Simulation summary

When CaBaSn2O6 (P4/mmm) is calculated with GGA-PBE, the elastic tensor component C33 is 267.5 GPa, the elastic tensor component C44 is 70.04 GPa, the Poisson's ratio (Hill) is 0.257, the polycrystalline longitudinal sound velocity is 6.410 km/s, the v_t (polycrystal) is 3.664 km/s and the Debye temperature Θ_D from the average sound velocity is 502.3 K. We ran GGA-PBEsol on Ba2ZrPbO6 (P4/mmm) and found that its elastic tensor component C33 is 271.5 GPa, its elastic tensor component C44 is 71.13 GPa, its Poisson's ratio (Hill) is 0.257, its polycrystalline longitudinal sound velocity is 5.831 km/s, its v_t (polycrystal) is 3.333 km/s and its Debye temperature Θ_D from the average sound velocity is 446.3 K. Experimentally, S (amorphous, glassy) has a Poisson's ratio of 0.379 (273 K). We ran GGA-PBE on S (P3_121) and found that its elastic tensor component C33 is 90.71 GPa, its elastic tensor component C44 is 0.69 GPa and its Poisson's ratio (Hill) is 0.254. We ran GGA-PBE on Pb6SnTe7 (R-3) and found that its elastic tensor component C33 is 58.90 GPa, its elastic tensor component C44 is 38.85 GPa, its Poisson's ratio (Hill) is 0.232, its polycrystalline longitudinal sound velocity is 3.083 km/s, its v_t (polycrystal) is 1.820 km/s and its Debye temperature Θ_D from the average sound velocity is 183.3 K.